Computed values

- tetragonal Ga₁₆Pd₃Y₄ (P4/mmm), wavelength: 633, thickness: 10: PBEsol lowest of the three principal plasma energies 2.48 eV, second-largest principal plasma energy ħω_p as a fraction of the largest 1, reflectivity at 633 nm 64 %, −ε1/ε2 at 633 nm 0.15, L* 84, color coordinate a* 0.00
- rhombohedral TaCaN₂ (R3̄m), wavelength: 633, thickness: 10: PBEsol lowest of the three principal plasma energies 4.13 eV, second-largest principal plasma energy ħω_p as a fraction of the largest 1, spectral width of the transparent region above the lowest plasmon frequency 0.00 eV, reflectivity at 633 nm 28 %, −ε1/ε2 at 633 nm 0.00, L* 60
- orthorhombic CdNi₂Sc₆ (Immm), wavelength: 210, thickness: 10: r2SCAN lowest of the three principal plasma energies 1.26 eV, second-largest principal plasma energy ħω_p as a fraction of the largest 1, reflectivity at 210 nm 36 %, −ε1/ε2 at 210 nm 0.203, L* 76, color coordinate a* 3
- monoclinic Nb₂Se (C2/m), wavelength: 555, thickness: 200: PBEsol lowest of the three principal plasma energies 2.23 eV, second-largest principal plasma energy ħω_p as a fraction of the largest 0.86, reflectivity at 555 nm 54 %, −ε1/ε2 at 555 nm 0.00, L* 78.5, color coordinate a* 0.00